DFT results

## NH₂ adsorbate on Ru(0001) precovered with acetylacetonate (acac) at an areal density of 1.9 nm⁻², 1.59 nm² cell, acac: acetylacetonate
rev-vdW-DF2 results
net Bader charge on the adsorbate: -0.30 e
work function change on adsorption: -0.07 eV
highest harmonic wavenumber of the adsorbate: 3414 cm-1